First-principles data

At the r2SCAN level, zircon gadolinium vanadate (uniaxially strained by +1% along [110]) shows a largest on-site spin moment of 6.750 μB.
At the r2SCAN-L level, C10H8Cl2CuI2N2 in P-1 shows a largest on-site spin moment of 0.540 μB.
According to HSE06, chromium phosphate in Cmcm, orthorhombic (P = 15 GPa) has a largest on-site spin moment of 2.855 μB. Measurements on CrPO4 (β, CrVO4 type, Cmcm) at ambient pressure find an ordered moment of 2.5 μB (for Cr, neutron diffraction).
At the LDA+U level, YUO4 in I41/amd, tetragonal shows a largest on-site spin moment of 1.039 μB.
According to LDA, LiMgCoPb in F-43m, cubic (remark: doubtful) has a largest on-site spin moment of 0.000 μB.
At the HSE06 level, OsTlBr6 in R-3m, rhombohedral shows a largest on-site spin moment of 2.076 μB.
According to B3LYP, MgLa2MnO6 in R-3 has a largest on-site spin moment of 2.639 μB.
At the HSE06 level, Li2ReBr6 in P-31m, trigonal (remark: not the ground state) shows a largest on-site spin moment of 2.285 μB.
According to r2SCAN, HfTi2VO8 in C222, orthorhombic (-0.8% isotropic strain within the (100) plane) has a largest on-site spin moment of 0.935 μB, an energy relative to the unstrained structure of 1.142 meV/atom and an avg. in-plane stress (+ = tension) of -1.730 GPa.
At the vdW-DF-cx level, C16H28CuN2O2 in C2/c, monoclinic shows a largest on-site spin moment of 0.496 μB.
According to HSE06, MnGeSe4 in P2/m, monoclinic (ferromagnetic configuration) has a largest on-site spin moment of 3.581 μB.
At the mBEEF level, Ta2WVS8 in P3m1 shows a largest on-site spin moment of 1.196 μB.